DFT results

Task: estimate the MACE-MPA-0 (machine-learned potential) result for Ga2TaSbO8 (space group Cmmm).
Answer: wavenumber of the lowest-lying optical phonon at the Brillouin zone centre (negative if imaginary) 88.37 1/cm

Task: estimate the SevenNet-0 (machine-learned potential) result for AcFeO6Cl (space group P312).
Answer: wavenumber of the lowest-lying optical phonon at the Brillouin zone centre (negative if imaginary) -179.4 1/cm

Q: What does SevenNet-0 (machine-learned potential) give for BaLa5Te8 (space group I-4)?
A: The wavenumber of the lowest-lying optical phonon at the Brillouin zone centre (negative if imaginary) is 45.99 1/cm.

Task: estimate the PET-OMat-S (machine-learned potential) result for PuRh3 (space group Pm-3m).
Answer: wavenumber of the lowest-lying optical phonon at the Brillouin zone centre (negative if imaginary) 114.2 1/cm

Q: What does r²SCAN give for hcp elemental cadmium (space group P63/mmc) (pressure: 3 GPa)?
A: The wavenumber of the lowest-lying optical phonon at the Brillouin zone centre (negative if imaginary) is 46.96 1/cm.

Task: estimate the GGA-PBEsol result for tetragonal NaTaO3 (space group P4/mbm).
Answer: wavenumber of the lowest-lying optical phonon at the Brillouin zone centre (negative if imaginary) 44.53 1/cm, ε∞ (isotropic average) 5.331, long-wavelength refractive index n∞ averaged over polarisation directions 2.309 and optical birefringence (extraordinary minus ordinary) 0.007

Q: What does PET-OMat-S (machine-learned potential) give for Ru2MoNiAl4 (space group P4mm)?
A: The wavenumber of the lowest-lying optical phonon at the Brillouin zone centre (negative if imaginary) is 98.69 1/cm.

Q: What does CHGNet 0.3.0+D3(BJ) (machine-learned potential) give for C4H11NO2 (space group P21/c)?
A: The wavenumber of the lowest-lying optical phonon at the Brillouin zone centre (negative if imaginary) is 46.92 1/cm.

Task: estimate the PET-OMAD-S (machine-learned potential) result for Ga7N3As3Sb (space group Imm2).
Answer: wavenumber of the lowest-lying optical phonon at the Brillouin zone centre (negative if imaginary) 43.79 1/cm

Q: What does GGA-PBEsol give for ZnSnS (space group P21/m)?
A: The wavenumber of the lowest-lying optical phonon at the Brillouin zone centre (negative if imaginary) is 57.16 1/cm.

Q: What does SevenNet-l3i5 (machine-learned potential) give for Sr2YBiO2Te3 (space group Cm)?
A: The wavenumber of the lowest-lying optical phonon at the Brillouin zone centre (negative if imaginary) is 37.47 1/cm.

Q: What does EAM (force field) give for TiCo2NiAl2 (space group Amm2)?
A: The wavenumber of the lowest-lying optical phonon at the Brillouin zone centre (negative if imaginary) is -76.82 1/cm.

Task: estimate the PET-OMat-S (machine-learned potential) result for Mg3RhO6 (space group R-3).
Answer: wavenumber of the lowest-lying optical phonon at the Brillouin zone centre (negative if imaginary) 123.5 1/cm

Task: estimate the MACE-MPA-0+D3(BJ) (machine-learned potential) result for HgAlGaSe2Te2 (space group C2).
Answer: wavenumber of the lowest-lying optical phonon at the Brillouin zone centre (negative if imaginary) 40.09 1/cm

Task: estimate the rVV10 result for carbonyl sulphide (space group R3m) (pressure: 0.5 GPa).
Answer: wavenumber of the lowest-lying optical phonon at the Brillouin zone centre (negative if imaginary) 116.6 1/cm

Q: What does PET-OMAD-S (machine-learned potential) give for AuPbAs (space group P213)?
A: The wavenumber of the lowest-lying optical phonon at the Brillouin zone centre (negative if imaginary) is 35.52 1/cm.

Q: What does GGA-PBEsol give for TaNi2B4 (space group Immm)?
A: The wavenumber of the lowest-lying optical phonon at the Brillouin zone centre (negative if imaginary) is 139.8 1/cm.

Task: estimate the EAM (force field) result for CoPd4Ni2Fe (space group P4mm).
Answer: wavenumber of the lowest-lying optical phonon at the Brillouin zone centre (negative if imaginary) 62.07 1/cm

Task: estimate the SevenNet-0 (machine-learned potential) result for Mg4Be3S6Se (space group R3m).
Answer: wavenumber of the lowest-lying optical phonon at the Brillouin zone centre (negative if imaginary) 35.35 1/cm

Q: What does PET-OMAD-S (machine-learned potential) give for SrYNaSe3 (space group Cmcm)?
A: The wavenumber of the lowest-lying optical phonon at the Brillouin zone centre (negative if imaginary) is 28.58 1/cm.

Task: estimate the r²SCAN result for B3AlN4 (space group Amm2).
Answer: wavenumber of the lowest-lying optical phonon at the Brillouin zone centre (negative if imaginary) 325.3 1/cm

Task: estimate the SevenNet-l3i5 (machine-learned potential) result for CuAu2Sb (space group Pmmm).
Answer: wavenumber of the lowest-lying optical phonon at the Brillouin zone centre (negative if imaginary) -33.88 1/cm

Task: estimate the rVV10 result for Ga7AlTe8 (space group P3m1).
Answer: wavenumber of the lowest-lying optical phonon at the Brillouin zone centre (negative if imaginary) 11.75 1/cm

Q: What does PET-OMat-S (machine-learned potential) give for In3Al2N3Sb2 (space group Imm2)?
A: The wavenumber of the lowest-lying optical phonon at the Brillouin zone centre (negative if imaginary) is 10.11 1/cm.